First-principles data

Within DFT (PBEsol), TiNiSi-type YPdAl is found to have a density of states within about 0.4 eV of the Fermi level of 0.529 states/eV per atom.
An In-on-Sn substitution in tetragonal VPd9Sn2 [No. 123] (1 out of 4) was studied in r2SCAN+D3(BJ)-ATM, where its density of states within about 0.4 eV of the Fermi level equals 0.514 states/eV per atom, its spin polarisation near the Fermi level equals 29.18 % and its largest spin moment on one atom equals 1.561 μB.
Within HSE06 hybrid DFT, tetragonal Ta2PtNiCu2Al2 [No. 115] is found to have a density of states within about 0.4 eV of the Fermi level of 0.290 states/eV per atom.
A Ga-on-Pt substitution (next to 6 Pt, 3 Rh and 3 Ru) in trigonal Ru3RhPt [No. 156] (Ga doping level: 16.7%) was studied in DFT (PBEsol), where its density of states within about 0.4 eV of the Fermi level equals 1.021 states/eV per atom.
Within r2SCAN+SOC, orthorhombic TiIrSi [No. 62] is found to have a density of states within about 0.4 eV of the Fermi level of 0.610 states/eV per atom.
A Sb-on-Pb substitution (6-fold site) in rhombohedral Pd3Pb2Se2 [No. 166] (1 out of 8) was studied in DFT (PBEsol), where its density of states within about 0.4 eV of the Fermi level equals 0.388 states/eV per atom.
A Ba-on-K substitution in trigonal potassium hexafluorotechnetate(IV) [No. 147] (1 out of 6) was studied in OFR2 (remark: doubtful: the average over energy may be far from the value at the Fermi level itself, and can even change the other way), where its density of states within about 0.4 eV of the Fermi level equals 0.921 states/eV per atom.
Within HSE06 hybrid DFT, a Ca-on-Sr substitution in orthorhombic Sr2Au4Ge3Sb [No. 21] (1 out of 6) is found to have a density of states within about 0.4 eV of the Fermi level of 0.314 states/eV per atom.
Within DFT (PBEsol), a Re-on-W substitution in cubic WCrMn4 [No. 216] (1 out of 4) is found to have a density of states within about 0.4 eV of the Fermi level of 1.289 states/eV per atom.
Within r2SCAN+SOC, a Sn-on-Nb substitution (site 1 of 3) in hexagonal Nb6CN5 [No. 187] (1 out of 24) is found to have a density of states within about 0.4 eV of the Fermi level of 0.307 states/eV per atom.
Within TM, a Fe-on-Co substitution (site 6 of 6) in trigonal Co3Pd2 [No. 156] (Fe doping level: 16.7%) is found to have a density of states within about 0.4 eV of the Fermi level of 0.857 states/eV per atom, a spin polarisation near the Fermi level of -59.69 %, a net spin moment of the cell of 12.98 μB and a largest spin moment on one atom of 2.882 μB.
Within HSE06 hybrid DFT, Ti substituting for Hf in MgHfZrPd [P4mm] (1 in 8) is found to have a density of states within about 0.4 eV of the Fermi level of 0.454 states/eV per atom.
Within DFT (PBEsol), a neutral Ca monovacancy (17-fold site) in triclinic Ca3Ag4Al7 [No. 2] (supercell of 28 atoms) is found to have a density of states within about 0.4 eV of the Fermi level of 0.390 states/eV per atom.
tetragonal BaCo2N2 [No. 140] was studied in HSE12s, where its density of states within about 0.4 eV of the Fermi level equals 0.217 states/eV per atom.
Within DFT (PBEsol), tetragonal NbRh4Al5 [No. 123] is found to have a density of states within about 0.4 eV of the Fermi level of 0.353 states/eV per atom.
Within HISS, hexagonal Sc2Se [No. 194] is found to have a density of states within about 0.4 eV of the Fermi level of 0.976 states/eV per atom.
A neutral Cr monovacancy in cubic InCr4NiSe8 [No. 216] (supercell of 28 atoms) was studied in r2SCAN meta-GGA, where its density of states within about 0.4 eV of the Fermi level equals 0.274 states/eV per atom, its spin polarisation near the Fermi level equals 5.16 %, its net spin moment of the cell equals 23.84 μB and its largest spin moment on one atom equals 3.098 μB.
TaCoSi [Pnma] was studied in DFT (PBEsol), where its density of states within about 0.4 eV of the Fermi level equals 0.458 states/eV per atom.
A Ga-on-Zn substitution (site 2 of 3) in orthorhombic La2Zn4Al3Si [No. 21] (1 out of 12) was studied in vdW-DF2, where its density of states within about 0.4 eV of the Fermi level equals 0.289 states/eV per atom.
A neutral Hf monovacancy (13-fold site) in hexagonal Hf6RuAl2 [No. 189] (supercell of 27 atoms) was studied in r2SCAN meta-GGA, where its density of states within about 0.4 eV of the Fermi level equals 0.895 states/eV per atom.
Within r2SCAN meta-GGA, rhombohedral Y2SbTe [No. 166] is found to have a density of states within about 0.4 eV of the Fermi level of 0.386 states/eV per atom.
A Mn-on-Rh substitution (site 1 of 2) in tetragonal IrRh3 [No. 139] (1 out of 24) was studied in DFT (PBEsol), where its density of states within about 0.4 eV of the Fermi level equals 1.188 states/eV per atom, its spin polarisation near the Fermi level equals 1.02 % and its largest spin moment on one atom equals 2.857 μB.
A Pd-on-Zn substitution in Ti2ZnN MAX phase (1 out of 8) was studied in DFT-LDA, where its density of states within about 0.4 eV of the Fermi level equals 0.606 states/eV per atom.
Within DFT-LDA, a Pt-on-Pd substitution (next to 7 Au and 3 Pd) in orthorhombic BaPd5Au7 [No. 44] (Pt doping level: 10%) is found to have a density of states within about 0.4 eV of the Fermi level of 0.501 states/eV per atom.
Within r2SCAN meta-GGA, an Au-on-Pt substitution in cubic V6PtIn [No. 200] (1 out of 4) is found to have a density of states within about 0.4 eV of the Fermi level of 1.197 states/eV per atom.
Within rev-vdW-DF2, a Rh-on-Pt substitution (11-fold site) in trigonal diplatinum silicide [No. 157] (1 out of 18) is found to have a density of states within about 0.4 eV of the Fermi level of 0.273 states/eV per atom.
Within r2SCAN+D4, a neutral Ca antisite on the Al site in rhombohedral CaCuZnAl [No. 160] (supercell of 32 atoms) is found to have a density of states within about 0.4 eV of the Fermi level of 0.403 states/eV per atom.
orthorhombic ScTi3 [No. 59] was studied in HSE06 hybrid DFT, where its density of states within about 0.4 eV of the Fermi level equals 0.709 states/eV per atom.
Within DFT (PBEsol), Ti3Fe8Al [P3m1] is found to have a density of states within about 0.4 eV of the Fermi level of 1.171 states/eV per atom, a spin polarisation near the Fermi level of -5.99 % and a largest spin moment on one atom of 1.179 μB.
Within HSE06 hybrid DFT, tetragonal Y2AgGe2 [No. 127] is found to have a density of states within about 0.4 eV of the Fermi level of 0.349 states/eV per atom.
tetragonal LaPd5P [No. 123] was studied in DFT (PBEsol), where its density of states within about 0.4 eV of the Fermi level equals 0.369 states/eV per atom.
Within OFR2, Ba5P3 [P63/mcm] is found to have a density of states within about 0.4 eV of the Fermi level of 0.352 states/eV per atom.